We ran transition-state theory on rev-vdW-DF2//r2SCAN+rVV10 (no better than guessing on published processes) on the initial uptake of RuO4 after the inhibitor benzotriazole (100 Pa; a full layer wherever it stays) on adsorbate-free TiN(100) versus a-Si3N4 with coverages of 4.3 NH2 nm⁻² and 4.3 NH nm⁻² (precursor gas at 10 Pa) (remark: this method missed its lab check on sticking probabilities; first steps on ideal surfaces, not a film's selectivity; one patch of a glass that a learned potential made; the limits are for a further step that takes 1 s or no time; the slab has a lower form; this approach missed its lab check on selectivity; uptake on Si3N4 may be too low; uptake on TiN(100) is rough) and found that its lower end of the estimated range of log10 of the TiN(100) versus Si3N4 uptake-rate ratio at 350 °C is 0.5 and its upper bound on log10(r_TiN(100)/r_Si3N4) at 350 °C is 2.3.